In2AlSb3 (Imm2) by PBEsol => ΔH_f -0.09 eV per atom
Zr₂AlN MAX phase by PBE => D(E) averaged from about 0.2 eV below to about 0.2 eV above E_F 0.390 states/eV per atom